Simulation summary

1. GaGeSe [P63mc]: r2SCAN+rVV10 rigidity modulus 24 GPa, modulus of elasticity 59 GPa